DFT results

LaTiAs (space group No. 129) by r²SCAN → real part of the dielectric function at 633 nm 2.7, imaginary part of the relative permittivity at 633 nm 13
Sc$_2$MgAu (space group No. 123) by r²SCAN → real part of the dielectric function at 633 nm -3.7, imaginary part of the relative permittivity at 633 nm 13
CaAu$_2$In$_5$ (space group No. 71) by r²SCAN → real part of the dielectric function at 633 nm -20, imaginary part of the relative permittivity at 633 nm 30
Fe2Co3Zn (space group Cmmm) by r²SCAN → real part of the dielectric function at 633 nm -5.5, imaginary part of the relative permittivity at 633 nm 23
Sc8SiSe4S3 (space group R-3m) by r²SCAN → real part of the dielectric function at 633 nm 0.50, imaginary part of the relative permittivity at 633 nm 6.1
RhAg3Zn4 (space group P4/mmm) by r²SCAN → real part of the dielectric function at 633 nm -14, imaginary part of the relative permittivity at 633 nm 9.8
TaNb$_2$B$_6$ (space group No. 191) by r²SCAN → real part of the dielectric function at 633 nm -14, imaginary part of the relative permittivity at 633 nm 20
RhZr$_2$Te$_4$ (space group No. 12) by r2SCAN+rVV10 → real part of the dielectric function at 633 nm 0.33, imaginary part of the relative permittivity at 633 nm 13